First-principles data

[r2SCAN meta-GGA] amorphous oxide of In and Ga in the atomic ratio 2:1, O atom (bonded to 2 In and 1 Ga; 3.49 Å from the defect) at an O vacancy holding one H (charge -1; as H on metal; the missing O was bonded to 2 In and 1 Ga; nearest metals Ga at 1.9 Å, In at 2.2 Å, In at 2.3 Å, In at 3.0 Å and In at 3.6 Å) (remark: not checked against measurements; a learned potential made the glass; it may ionize in a larger cell; metals trap two of the electrons, and in HSE06 such forms are almost never as stable as charge +1; includes a lasting rearrangement of the glass; without the cell's charged background, about 0.2 eV higher per unit of positive charge; with the core hole its sign may differ): initial-state O 1s binding energy relative to the average for oxygen in the defect-free film = -0.03 eV, O 1s binding energy shift in the initial-state approximation, relative to the same atom without the defect = 0.07 eV
[optB88-vdW//rev-vdW-DF2] decomposition of chemisorbed or physisorbed CH3CH2C to surface-bound CH3CHC and H on Si/Ti-terminated Ti5Si3(0001) (remark: not checked against measurements; the program warned about an electronic state): reaction energy for separately adsorbed reactants and products = -0.80 eV
[r2SCAN+rVV10] amorphous InGaZnO4 with 6.9 OH per nm², band of the bend of OH bonded to Ga and In (mixed with the Mo-O stretch of O bonded to Ga and Mo; the 2nd highest in wavenumber of 3 such; one mode per cell) at the reacting site after the step O-H* + MoO2Cl2 → O-MoO2Cl* + HCl, 1.2 nm² cell (remark: such values missed their lab check in r2SCAN+rVV10; one small patch, and a learned potential made the glass; the product may have lower forms): harmonic frequency = 824 cm⁻¹, harmonic band position after H → D exchange = 592 cm⁻¹
[RPBE//rev-vdW-DF2] reaction Rh(C2H4)2(acac)* → Rh(C2H4)2* + acac* on Rh(111) precovered with 10.2 Si per nm², 1.57 nm² cell, acac: acetylacetonate (remark: the saddle has no imaginary mode on a rigid slab; the surface itself rearranges; the clean surface's value is doubtful; the top lies below the separated reactants or products): change in apparent activation energy relative to the clean surface, both measured from the gas phase = -2.40 eV
[HSE06 at r2SCAN's lattice] monoclinic ZrO2 (P21/c), Hf on Zr's site next to N on O's site, charge +2, at a 3-fold site of O, C1 symmetry, local vibrational mode: the only one, mainly a stretch of O-N (remark: its lab check passed, but had no case like this): harmonic vibrational frequency = 1063 cm⁻¹
[transition-state theory on PBEsol with r2SCAN+rVV10's prefactor] single Ir adatom on the Au(100) surface (remark: the same calculation in r2SCAN+rVV10 missed its lab check on barriers; the adatom is metastable, as it's lower once it enters or rearranges the surface; functionals disagree on its spin; the prefactor is assumed, and may be tenfold off): k_ex per path, adatom ↔ surface atom (T = 25 °C) = 8.5e+09 s⁻¹, k_ex per path, adatom ↔ surface atom (T = 100 °C) = 2.8e+10 s⁻¹, k_ex per path, adatom ↔ surface atom (T = 250 °C) = 1.1e+11 s⁻¹
[one-shot HSE06 on r2SCAN+rVV10 orbitals and geometries] substrate-free Hf0.5Zr0.5O2 film 6 cation layers thick, cut parallel to the (100) plane of the non-polar Pbcn crystal, indexing cell: 4.9 × 5.7 × 5.2 Å, cation order: alternating Hf/Zr planes, biaxial strain: -3%, adsorbates: none (remark: not checked against measurements; it may have no barrier to the lower form; only metastable; the k-mesh can miss a band edge): bulk-referenced EA on the higher-vacuum-level side of the slab = 2.31 eV, depth of the bulk conduction band minimum below vacuum on the lower-vacuum-level side = 2.05 eV
[r2SCAN meta-GGA] Si2N2O/Si(001) interface, Si dangling bond (backed by three Si, a centre of the Pb family) with added F near the interface, distance from interface 1 into the Si: 0.9 Å (remark: one site in one model; the site was built around H, so may be tight; a lower structure may be missing; not checked against measurements): binding energy of F relative to a free F atom (positive if bound), charge state 0 before and after binding = 5.52 eV, energy required to remove F as a free atom with E_F at the top of the Si valence band = 5.52 eV, energy required to remove F as a free atom with E_F at the center of the Si bandgap = 5.52 eV, BE relative to gas-phase atomic F (E_C − E_F = 0 in Si, positive = favorable binding) = 5.52 eV
[r2SCAN+rVV10 with HSE06 band edges] GeAsSe (Pnna, No. 52), point defect Mn_i, each chemical potential set to the energy per atom of the pure element (remark: a lower state may be missing; not checked against measurements): defect formation enthalpy with the Fermi energy at midgap = 0.23 eV, stable charge state q at midgap E_F = 2 e
[r2SCAN meta-GGA] silicon (Si) (Fd-3m, No. 227), Ca_i at the 90° Shockley partial, Burgers vector 1/6⟨112⟩, line along ⟨110⟩, glide plane (111), core structure: glide set, with the single-period reconstruction, one defect per 15.4 Å of line: d_min(Ca–X) in bulk, X = any neighboring atom, charge state +2 = 2.58 Å, net charge on the calcium atom from Löwdin population analysis, for the bulk defect with total charge +2 = 1.78 e
[HSE06 on r2SCAN geometries] amorphous oxide with a metal composition of In:Ga:Zn = 2:1:3, O atom (bonded to 3 Zn; 3.60 Å from the defect) at an O vacancy (charge +2; the missing O was bonded to 2 In and 1 Zn; nearest metals Zn at 2.3 Å, In at 2.3 Å, In at 2.8 Å, In at 3.1 Å and In at 3.2 Å) (remark: such values missed their lab check; a learned potential made the glass): ¹⁷O quadrupole coupling C_Q (eQV_zz/h) = 4.95 MHz
[HISS] baddeleyite-type hafnium oxide, nearest-neighbor N_O–V_O pair, at O sites with 3 Hf neighbors (average 2.08 Å) and 3 Hf neighbors (average 2.08 Å), spin moment 0 μB in the +3 charge state and 1 μB in the +2 charge state, with the +3 charge state in a metastable structure (remark: a lower electronic state was found; one charge is never the lowest (negative U); such values missed their lab check): Franck–Condon relaxation energy in charge state +3 after a vertical transition from charge state +2 = 2.48 eV, Franck–Condon relaxation energy in charge state +2 after a vertical transition from charge state +3 = 3.97 eV
[r2SCAN+rVV10] bare InP(110), I atom (bonded to In of the surface) of reacted SiH2I2 (split into H2ISi (on In and P) and I (on In)), coverage 0.68 per nm² (remark: other products may be lower): I(adsorbate)-In(surface) bond distance = 2.72 Å, height relative to the topmost heavy atom of the surface before adsorption = 2.1 Å
[r2SCAN molecular dynamics] bare (10-10)-oriented GaN surface, one impact of a neutral 15 eV Ar atom, 0° incidence (along the surface normal), flight line 1.79 Å from N at the top and 1.80 Å from Ga 0.3 Å beneath the top, slab temperature 0 K, depth = distance below the highest host atom, negative if above (remark: one trajectory, not a mean): projectile d_NN (t = 63.2 fs) = 2.29 Å, projectile d_NN (t = 79.8 fs) = 2.80 Å, projectile d_NN (t = 93.9 fs) = 3.17 Å, projectile d_NN (t = 107.9 fs) = 3.64 Å, projectile d_NN (t = 121.9 fs) = 4.08 Å
[r2SCAN ΔSCF on r2SCAN+rVV10 geometries] β-Si3N4 (0001) with surface densities of 6.0 nm⁻² for NH2 and 6.0 nm⁻² for NH, C atom (in C8H20N3W; bonded to N and 3 C; one of 2 alike) of the adsorbed product of the step N-W(NtBu)2(NMe2)* + NH3 → N-W(NtBu)2(NH2)* + HNMe2 (earlier: W(NtBu)2(NMe2)2 binds at N-H and loses NMe2 as HNMe2), at a coverage of 0.67/nm² (remark: its lab check passed, but had no case like this; the product may have lower forms): E_B(C 1s) (adsorbate-free surface E_vac = 0, calibrated to one experimental line) = 290.15 eV
[r2SCAN+rVV10] isolated slab of 6 cation layers cleaved from bulk rutile TiO2 (P42/mnm) along the (110) plane, 1 Y_Ti and 1 H_i in a bare 2×1 cell of 38 Å², dopants in the first cation layer (remark: not checked against measurements): ECN_av(Y) = 5.0, avg. bond length (Y) = 2.144 Å, average Bader effective charge of Y = 2.22 e, shortest Y–H distance = 4.26 Å, avg. bond-vector change (far from dopants) = 0.01 Å
[CCSD(T) with measured sublimation enthalpies and rev-vdW-DF2's formation energy of the solid] reaction ScCl3(g) + 7 SiHCl3(g) → ScSi(s) + 6 SiCl4(g) + 7/2 H2(g): reaction enthalpy at 298 K = 0.20 eV
[HSE06 (relaxed in HSE06)] an O vacancy holding one H in amorphous In-Sn oxide (In:Sn = 1:1), mean over sites (remark: a learned potential made the glass; not checked against measurements; leaves out levels buried in the valence band, so may be too shallow; some of its traps are shallow in r2SCAN, and may ionise in a larger cell): E_d − E_C (filled KS defect level), q = -1 = -0.67 eV
[PBE0-D3(BJ)/SMD//B3LYP-D4] hydrolytic Si–N scission mediated by aqueous H3PO4 in a Si(OH)3-NHSi(NH2)3 cluster representing silicon nitride, associative pathway, 3 additional explicit waters, etchant concentration 1 mol/L (remark: this method missed its lab check): complexation free energy at 25 °C (reactant complex minus separated reactants) = -33.8 kJ mol⁻¹, G(TS1) − G(separated reactants) for Si–O formation at 25 °C = 25.3 kJ mol⁻¹, Gibbs free energy at 25 °C of adduct intermediate Int1 referenced to the infinitely separated reactants = 20.4 kJ mol⁻¹, free energy of intermediate 2 (an adduct) with respect to the isolated reactants at 25 °C = 32.2 kJ mol⁻¹, Gibbs free energy of TS3 (H transfer) relative to the separated reactants at 25 °C = 33.8 kJ mol⁻¹, relative Gibbs energy of intermediate 3 (adduct, 25 °C, separated reactants = 0) = 12.5 kJ mol⁻¹
[LC-ωPBE-D3(BJ)/SMD//B3LYP-D4] the aqueous cleavage of the Si-C bond of Si(OSiH3)2(OH)-CH3 (a cluster model of a low-k organosilicate) by OH⁻ with N(CH3)4⁺, 3 further explicit waters, etchant at 1 mol/L, its parts already together, associative path (remark: this method missed its lab check; B3LYP-D4 and ωB97M-V disagree, so the saddle may be misplaced): Gibbs free energy barrier at 25 °C (largest rise from the reactants or any preceding minimum) = 154.1 kJ mol⁻¹, common logarithm of the transition-state theory (TST) rate per bond per second with 1 molar pre-associated etchant at 25 °C = -14.2
[PW6B95-D3(BJ)//ωB97X-D3(BJ)] gas-phase reaction Mo((CH3)3CN)2(N(CH3)2)2 + SiH3OH → Mo((CH3)3CN)2(N(CH3)2)(OSiH3) + HN(CH3)2, second reactant: a molecular model of a lone silanol, in its smallest model; surface modeled: silica (remark: not checked against measurements): activation enthalpy at 298 K relative to the separated reactants on the singlet surface = -14.5 kJ mol⁻¹
[ωB97X-D3(BJ)] gas-phase formation of WF3I3 and HF from WF4I2 and HI by protonolysis: entropy change from separated reactants to the transition state on the singlet potential energy surface at 298 K and 1 bar = -140.4 J/(mol K), ZPE correction to the singlet barrier height measured from the isolated reactants = 1.2 kJ mol⁻¹
[HSE06 on r2SCAN geometries] amorphous oxide of In and Zn in the atomic ratio 1:2, Zn atom (neighbours O at 1.92, 1.95 and 1.99 Å; H at 1.63 Å; nearest metal Zn at 2.80 Å; 1.63 Å from the defect) at an O vacancy holding one H (charge -1; as H on metal; the missing O was bonded to 4 Zn; nearest metals Zn at 1.8 Å, Zn at 1.8 Å, Zn at 2.0 Å, Zn at 2.1 Å and Zn at 2.9 Å) (remark: such values missed their lab check; a learned potential made the glass; it may ionize in a larger cell; metals trap two of the electrons, and in HSE06 such forms are almost never as stable as charge +1; the sign means little, as η is near 1): zinc-67 quadrupolar coupling C_Q = -10.5 MHz, asymmetry parameter η of the electric field gradient tensor = 1
[r2SCAN meta-GGA] amorphous oxide of Ga and Zn in the atomic ratio 1:1, O atom (bonded to 1 Ga and 2 Zn; 3.24 Å from the defect) at an O vacancy (charge +2; the missing O was bonded to 2 Ga and 1 Zn; nearest metals Ga at 2.0 Å, Ga at 2.1 Å, Zn at 2.1 Å, Ga at 2.2 Å and Ga at 3.2 Å) (remark: not checked against measurements; a learned potential made the glass; includes a lasting rearrangement of the glass; without the cell's charged background, about 0.2 eV higher per unit of positive charge; with the core hole its sign may differ): initial-state O 1s binding energy relative to the average for oxygen in the defect-free film = -0.40 eV, O 1s binding energy shift in the initial-state approximation, relative to the same atom without the defect = -0.05 eV
[LAK on r2SCAN geometries] amorphous oxide of In and Zn in the atomic ratio 2:1, H atom (neighbours Zn at 1.64 Å (which has 3 O), Zn at 1.75 Å (3 O); nearest O at 2.58 and 2.74 Å) at interstitial H (charge -1; as H on metal; nearest metals Zn at 1.6 Å, Zn at 1.8 Å, Zn at 2.9 Å, In at 2.9 Å and In at 3.1 Å) (remark: such values missed their lab check, which had only other elements; a learned potential made the glass; usually not the lowest form at this charge): ²H NMR quadrupolar coupling parameter C_Q = 0.066 MHz, asymmetry parameter η of the electric field gradient tensor = 0.27
[LAK with a full core hole on r2SCAN geometries] amorphous oxide of Ga and Zn in the atomic ratio 5:1, O atom (neighbours Ga at 1.75 Å (which has 4 O), Ga at 1.78 Å (4 O)), non-defective cell, melt-quench realization 5, spectrum broadened by 1 eV, photon energies calibrated using the experimental ZnO peak (remark: not checked against measurements; a learned potential made the glass): O K-edge absorption cross section at the 1st of 5 peaks = 0.93 Mb, absolute height of the 2nd of 5 peaks in the oxygen K-edge absorption spectrum = 0.89 Mb, O K-edge XANES peak cross-section (peak 3 of 5) = 0.48 Mb, O K-edge NEXAFS peak height (absolute cross section, 4th of 5 peaks) = 0.47 Mb, O K-edge NEXAFS peak height (absolute cross section, 5th of 5 peaks) = 0.40 Mb
[B2GP-PLYP-D3(BJ)//ωB97X-D3(BJ)] gas-phase dissociation NbO(OH)(OiPr)2 → Nb(OH)(OiPr)2 + O (remark: not checked against measurements; a ground state's spin is unsure): bond dissociation energy at 0 K = 7.92 eV
[r2SCAN+rVV10] H-covered In0.5Ga0.5P(001)-2×2, band of the antisymmetric P-H stretch of PH2 bonded to P (one mode per cell) at the reacting site after the step PH3(g) + H* → PH2* + H2(g) (at a surface P atom; with one H on each dimer), 1.3 nm² cell (remark: not checked against measurements; the product may have lower forms): out-of-plane IR intensity per cell = 1.1 km/mol
[RPBE//r2SCAN+rVV10] otherwise clean GaAs(110), reaction Al(CH3)2* → AlCH3* + CH3* (decomposition of an adsorbed fragment; the group's CH3 moves to a surface Ga atom that is bonded to its site, and its Al atom bonds to a surface As atom that is two bonds from its site) at two bonded surface atoms (Ga-CH3 and As-Al(CH3)2), 1.35 nm² cell (remark: not checked against measurements; the initial surface has a lower form; the surface rearranged as it relaxed): reaction energy (ΔE_rxn) = 0.23 eV, reaction energy to the product at the most stable site found = 0.19 eV
[RPBE] O3≡Si• dangling bond near the SiO2/Si0.75Ge0.25(110) interface, with the Si0.75Ge0.25 pseudomorphically strained to Si, 4.3 Å into the amorphous SiO2 from interface 2, total charge 0, reaction: Si-H + HF → Si-F + H2 (remark: one path at one site in one model; not checked against measurements): forward activation energy = 1.60 eV
[HSE06 (relaxed in HSE06)] a-SnO2:H_i, simulation cell of 156 atoms, sample ID 6 (remark: a learned potential made the glass; not checked against measurements; the RPA puts such levels lower in energy): E_CBM − ε(+1/-1) for the lowest-energy site at each q (hydride only at q = -1) = -1.14 eV, depth of the thermodynamic transition level ε(+1/-1) below the CBM, using the most stable site for each charge = -0.50 eV
[binary-encounter-Bethe (BEB) theory on Hartree-Fock orbitals with an ωB97M-V threshold] gaseous BOBr, name: bromooxoboron (remark: this method missed its lab check): peak electron-impact total ionization cross section (TICS) = 6.20 Å²